triclinic NiRe₂O₈·4H₂O (P-1)
functional: r2SCAN+U+rVV10
number of electrons in occupied 3d states per Ni atom: 8.2
occupied Ni 3d band center relative to the valence band maximum: -1.80 eV
number of electrons in occupied 5d states per Re atom: 3.9
occupied Re 5d band center relative to the valence band maximum: -4.84 eV
number of electrons in occupied 2p states per O atom: 4.8
occupied O 2p band center relative to the valence band maximum: -3.00 eV

hexagonal Co₆PaSi₄ (P-6m2)
functional: r²SCAN
number of electrons in occupied 6d states per Pa atom: 3.5
centre of gravity of the occupied Pa 6d states with respect to the Fermi energy: -3.71 eV
number of electrons in occupied 5f states per Pa atom: 1.7
centre of gravity of the occupied Pa 5f states with respect to the Fermi energy: -1.75 eV
number of electrons in occupied 3d states per Co atom: 8.0
centre of gravity of the occupied Co 3d states with respect to the Fermi energy: -2.12 eV

La2ThPN5 (I4/mcm)
functional: r²SCAN
number of electrons in occupied 5f states per Th atom: 0.6
occupied Th 5f band center relative to the valence band maximum: -1.87 eV
number of electrons in occupied 3p states per P atom: 1.1
occupied P 3p band center relative to the valence band maximum: -5.33 eV
number of electrons in occupied 2p states per N atom: 4.1
occupied N 2p band center relative to the valence band maximum: -2.67 eV

SnP2Se3S3 (R3)
functional: r2SCAN+rVV10
number of electrons in occupied 3p states per S atom: 4.5
occupied S 3p band center relative to the valence band maximum: -2.76 eV

tetragonal C₈H₂₄O₄P₂S (P4₂/nmc)
functional: r2SCAN+rVV10
number of electrons in occupied 2p states per O atom: 5.0
occupied O 2p band center relative to the valence band maximum: -2.16 eV
number of electrons in occupied 3p states per S atom: 1.2
occupied S 3p band center relative to the valence band maximum: -5.40 eV

tetragonal SiTaV (P4/nmm)
functional: r²SCAN
number of electrons in occupied 5d states per Ta atom: 4.2
centre of gravity of the occupied Ta 5d states with respect to the Fermi energy: -2.91 eV
number of electrons in occupied 3d states per V atom: 4.0
centre of gravity of the occupied V 3d states with respect to the Fermi energy: -2.10 eV
number of electrons in occupied 3p states per Si atom: 3.0
centre of gravity of the occupied Si 3p states with respect to the Fermi energy: -4.10 eV

triclinic C₂₉H₃₃BNO₂P (P1)
functional: r2SCAN+rVV10
number of electrons in occupied 3p states per P atom: 2.3
occupied P 3p band center relative to the valence band maximum: -4.91 eV
number of electrons in occupied 2p states per O atom: 4.4
occupied O 2p band center relative to the valence band maximum: -4.25 eV
number of electrons in occupied 2p states per N atom: 3.6
occupied N 2p band center relative to the valence band maximum: -3.90 eV

triclinic C₇H₈N₂OS₂ (P-1)
functional: r2SCAN+rVV10
number of electrons in occupied 2p states per C atom: 2.7
occupied C 2p band center relative to the valence band maximum: -5.66 eV
number of electrons in occupied 1s states per H atom: 0.6
occupied H 1s band center relative to the valence band maximum: -6.71 eV
number of electrons in occupied 2p states per O atom: 4.1
occupied O 2p band center relative to the valence band maximum: -6.08 eV

cubic Fe₄ScV (F-43m)
functional: r²SCAN
number of electrons in occupied 3d states per Sc atom: 2.0
centre of gravity of the occupied Sc 3d states with respect to the Fermi energy: -2.23 eV
number of electrons in occupied 3d states per V atom: 3.8
centre of gravity of the occupied V 3d states with respect to the Fermi energy: -2.16 eV
number of electrons in occupied 3d states per Fe atom: 6.8
centre of gravity of the occupied Fe 3d states with respect to the Fermi energy: -2.66 eV

La2Ni4Sb3As (P-4m2)
functional: r²SCAN
number of electrons in occupied 5d states per La atom: 2.3
centre of gravity of the occupied La 5d states with respect to the Fermi energy: -2.86 eV
number of electrons in occupied 4f states per La atom: 0.2
centre of gravity of the occupied La 4f states with respect to the Fermi energy: -1.80 eV
number of electrons in occupied 3d states per Ni atom: 8.9
centre of gravity of the occupied Ni 3d states with respect to the Fermi energy: -1.92 eV

La2ZnPtO6 (P21/c)
functional: r²SCAN
number of electrons in occupied 5d states per La atom: 1.1
occupied La 5d band center relative to the valence band maximum: -3.43 eV
number of electrons in occupied 4f states per La atom: 0.2
occupied La 4f band center relative to the valence band maximum: -2.40 eV
number of electrons in occupied 3d states per Zn atom: 9.9
occupied Zn 3d band center relative to the valence band maximum: -5.22 eV

trigonal Ag₂BaMnO₈V₂ (P-3)
functional: r2SCAN+U
number of electrons in occupied 4d states per Ag atom: 9.9
occupied Ag 4d band center relative to the valence band maximum: -2.09 eV
number of electrons in occupied 5p states per Ba atom: 5.9
occupied Ba 5p band center relative to the valence band maximum: -11.82 eV
number of electrons in occupied 3d states per Mn atom: 5.1
occupied Mn 3d band center relative to the valence band maximum: -2.20 eV

trigonal La₃N₂O (P-3m1)
functional: r²SCAN
number of electrons in occupied 2p states per O atom: 4.8
centre of gravity of the occupied O 2p states with respect to the Fermi energy: -4.77 eV

tetragonal Ni₂TaTi₃ (P4/mmm)
functional: r²SCAN
number of electrons in occupied 3d states per Ti atom: 2.9
centre of gravity of the occupied Ti 3d states with respect to the Fermi energy: -2.05 eV
number of electrons in occupied 5d states per Ta atom: 4.1
centre of gravity of the occupied Ta 5d states with respect to the Fermi energy: -1.97 eV
number of electrons in occupied 3d states per Ni atom: 8.8
centre of gravity of the occupied Ni 3d states with respect to the Fermi energy: -2.55 eV

hexagonal Ga₃InSc₅ (P6₃/mcm)
functional: r²SCAN
number of electrons in occupied 4s states per Ga atom: 1.3
centre of gravity of the occupied Ga 4s states with respect to the Fermi energy: -6.37 eV
number of electrons in occupied 4p states per Ga atom: 2.6
centre of gravity of the occupied Ga 4p states with respect to the Fermi energy: -1.99 eV

Cs3Ca2USe6 (C2/m)
functional: r2SCAN+rVV10
number of electrons in occupied 5p states per Cs atom: 6.0
occupied Cs 5p band center relative to the valence band maximum: -8.24 eV
number of electrons in occupied 6d states per U atom: 2.6
number of electrons in occupied 5f states per U atom: 2.8
occupied U 5f band center relative to the valence band maximum: -0.55 eV
number of electrons in occupied 4p states per Se atom: 5.0

triclinic C₁₂H₁₄Cu₃I₃N₄S (P-1)
functional: r2SCAN+rVV10
number of electrons in occupied 1s states per H atom: 0.6
occupied H 1s band center relative to the valence band maximum: -6.66 eV
number of electrons in occupied 3p states per S atom: 3.9
occupied S 3p band center relative to the valence band maximum: -4.18 eV
number of electrons in occupied 5p states per I atom: 5.5
occupied I 5p band center relative to the valence band maximum: -2.63 eV

GdMo5O8 (P21/c)
functional: r2SCAN+U
number of electrons in occupied 2p states per O atom: 4.9
occupied O 2p band center relative to the valence band maximum: -4.31 eV

hexagonal Hf₃MnSb₂Sc₃ (P-62m)
functional: r²SCAN
number of electrons in occupied 3d states per Sc atom: 1.8
centre of gravity of the occupied Sc 3d states with respect to the Fermi energy: -1.54 eV
number of electrons in occupied 5d states per Hf atom: 3.1
centre of gravity of the occupied Hf 5d states with respect to the Fermi energy: -1.69 eV
number of electrons in occupied 3d states per Mn atom: 5.7
centre of gravity of the occupied Mn 3d states with respect to the Fermi energy: -2.32 eV

BaCaZrSnO6 (F-43m)
functional: r²SCAN
number of electrons in occupied 5p states per Sn atom: 0.9
occupied Sn 5p band center relative to the valence band maximum: -3.75 eV
number of electrons in occupied 2p states per O atom: 5.1
occupied O 2p band center relative to the valence band maximum: -1.81 eV

monoclinic O₅Sc₂Se (P2₁/c)
functional: r²SCAN
number of electrons in occupied 3d states per Sc atom: 1.2
occupied Sc 3d band center relative to the valence band maximum: -2.12 eV
number of electrons in occupied 4p states per Se atom: 2.1
occupied Se 4p band center relative to the valence band maximum: -4.75 eV
number of electrons in occupied 2p states per O atom: 4.9
occupied O 2p band center relative to the valence band maximum: -2.02 eV

orthorhombic Ge₄La₃Pd₄ (Immm)
functional: r²SCAN
number of electrons in occupied 5d states per La atom: 2.0
centre of gravity of the occupied La 5d states with respect to the Fermi energy: -2.36 eV
number of electrons in occupied 4f states per La atom: 0.2
centre of gravity of the occupied La 4f states with respect to the Fermi energy: -1.79 eV
number of electrons in occupied 4d states per Pd atom: 9.2
centre of gravity of the occupied Pd 4d states with respect to the Fermi energy: -3.44 eV

hexagonal Ba₄Ga₅SnSr (P-6m2)
functional: r²SCAN
number of electrons in occupied 5s states per Sn atom: 1.7
centre of gravity of the occupied Sn 5s states with respect to the Fermi energy: -6.47 eV
number of electrons in occupied 5p states per Sn atom: 4.3
centre of gravity of the occupied Sn 5p states with respect to the Fermi energy: -1.07 eV

trigonal F₆KMnSc (P-31c)
functional: r2SCAN+U
number of electrons in occupied 3p states per K atom: 6.0
occupied K 3p band center relative to the valence band maximum: -11.48 eV
number of electrons in occupied 3d states per Mn atom: 5.1
occupied Mn 3d band center relative to the valence band maximum: -1.57 eV
number of electrons in occupied 3d states per Sc atom: 1.0
occupied Sc 3d band center relative to the valence band maximum: -4.64 eV

tetragonal RhTi₄Zn (P4/mmm)
functional: r²SCAN
number of electrons in occupied 3d states per Ti atom: 3.0
centre of gravity of the occupied Ti 3d states with respect to the Fermi energy: -1.48 eV
number of electrons in occupied 4d states per Rh atom: 8.3
centre of gravity of the occupied Rh 4d states with respect to the Fermi energy: -3.46 eV
number of electrons in occupied 3d states per Zn atom: 9.9
centre of gravity of the occupied Zn 3d states with respect to the Fermi energy: -7.25 eV

tetragonal AmBa₂S₆ (P4₂/nmc)
functional: r2SCAN+rVV10
number of electrons in occupied 5p states per Ba atom: 6.0
occupied Ba 5p band center relative to the valence band maximum: -12.54 eV
number of electrons in occupied 6d states per Am atom: 2.4
number of electrons in occupied 5f states per Am atom: 6.3
occupied Am 5f band center relative to the valence band maximum: -1.26 eV
number of electrons in occupied 3p states per S atom: 4.6

ZnGa4Al15 (P4/mmm)
functional: r²SCAN
number of electrons in occupied 3d states per Zn atom: 9.9
centre of gravity of the occupied Zn 3d states with respect to the Fermi energy: -7.97 eV
number of electrons in occupied 4s states per Ga atom: 1.1
centre of gravity of the occupied Ga 4s states with respect to the Fermi energy: -5.99 eV
number of electrons in occupied 4p states per Ga atom: 2.2
centre of gravity of the occupied Ga 4p states with respect to the Fermi energy: -4.43 eV

HgIn2HfBr6 (P1)
functional: r2SCAN+rVV10
number of electrons in occupied 5d states per Hg atom: 10
occupied Hg 5d band center relative to the valence band maximum: -5.93 eV
number of electrons in occupied 5s states per In atom: 1.8
occupied In 5s band center relative to the valence band maximum: -3.35 eV
number of electrons in occupied 5p states per In atom: 1.1
number of electrons in occupied 5d states per Hf atom: 2.5

orthorhombic FO₅V₃ (Pmn2₁)
functional: r2SCAN+U
number of electrons in occupied 3d states per V atom: 3.0
occupied V 3d band center relative to the valence band maximum: -3.34 eV
number of electrons in occupied 2p states per O atom: 4.9
occupied O 2p band center relative to the valence band maximum: -4.31 eV
number of electrons in occupied 2p states per F atom: 5.6
occupied F 2p band center relative to the valence band maximum: -5.87 eV

tetragonal BaGePd₂Sb (P4/nmm)
functional: r²SCAN
number of electrons in occupied 4p states per Ge atom: 2.9
centre of gravity of the occupied Ge 4p states with respect to the Fermi energy: -2.58 eV
number of electrons in occupied 5s states per Sb atom: 1.7
centre of gravity of the occupied Sb 5s states with respect to the Fermi energy: -9.58 eV
number of electrons in occupied 5p states per Sb atom: 3.8
centre of gravity of the occupied Sb 5p states with respect to the Fermi energy: -2.99 eV

monoclinic BeH₄Yb (C2/c)
functional: r²SCAN
number of electrons in occupied 5d states per Yb atom: 1.5
centre of gravity of the occupied Yb 5d states with respect to the Fermi energy: -5.67 eV
number of electrons in occupied 4f states per Yb atom: 13.8
centre of gravity of the occupied Yb 4f states with respect to the Fermi energy: -0.27 eV
number of electrons in occupied 1s states per H atom: 1.0
centre of gravity of the occupied H 1s states with respect to the Fermi energy: -5.74 eV

Ba2Ag7Ga2 (C2/m)
functional: r²SCAN
number of electrons in occupied 5p states per Ba atom: 6.0
centre of gravity of the occupied Ba 5p states with respect to the Fermi energy: -14.12 eV
number of electrons in occupied 4d states per Ag atom: 9.8
centre of gravity of the occupied Ag 4d states with respect to the Fermi energy: -4.92 eV
number of electrons in occupied 4s states per Ga atom: 1.6
centre of gravity of the occupied Ga 4s states with respect to the Fermi energy: -6.24 eV